CsCl-type TiRu, Cd_Ti defect, 1 in 16 by MS-PBEl => DOS near EF (about ±0.4 eV) 0.263 states/eV per atom
orthorhombic SrO4Cl2 [No. 68], free-standing 2D crystal, 1 layer by HSE06+D3 => ⟨dNN⟩ 1.702 Å, geometric thickness (center to center of the outermost atoms) 4.419 Å, cell length a 5.941 Å
orthorhombic SrSc2O4 (strontium scandate) [No. 63] by MACE-MPA-0 (machine-learned potential) => volume per atom 13 Å³/atom
Ti4CN3 [Cmmm], F substituting for N (site 1 of 2), 16.7% F by PBEsol => DOS near EF (about ±0.4 eV) 0.356 states/eV per atom
monoclinic IrCu [No. 12] by PET-OMat-S (machine-learned potential) (remark: without LO-TO splitting) => maximum zone-center phonon frequency (no LO-TO splitting) 239 cm-1
orthorhombic YPd2Ga(001) surface [No. 62], 8.3 Å film by PBEsol => surface formation energy 1.5 J m-2
rhombohedral La2SeF2Cl2 [No. 166], free-standing 2D crystal, 2 layers by rVV10 => average electron effective mass 0.83 mₑ
PH4Br [P4/nmm], neutral H interstitial, 48-atom cell, from the pure elements by PET-OMat-S+D3(BJ) (machine-learned potential) => formation enthalpy 0.6 eV
orthorhombic ZnO (zinc monoxide) [No. 62], (001) face, 13.0 Å film by PBEsol => electron affinity 4.5 eV [expt.: ZnO (P63mc): electron affinity = 4.3 eV (n-type)]
tetragonal CoCu3Al(110) surface [No. 107], 7.5 Å film by HISS (remark: doubtful: the result may owe much to the strain of another method's geometry) => largest on-site spin moment 2.377 μB
rhombohedral MnIn2SnO6 [No. 148], V_In^{×} defect, 30-atom cell by PBEsol (remark: not the ground state) => DOS near EF (about ±0.4 eV) 0.103 states/eV per atom, near-EF spin polarization 89.79 %, net μ_spin per cell 11.96 μB, largest on-site spin moment 4.292 μB
orthorhombic Y2AuIn8 [No. 65], Zr_Y defect, 1 in 6 by PBEsol => cell length a 6.567 Å, cell length b 6.578 Å, c-axis length 11.98 Å, average distance from the dopant site to its 13 nearest neighbors 3.243 Å, relative change in volume per atom -0.989 %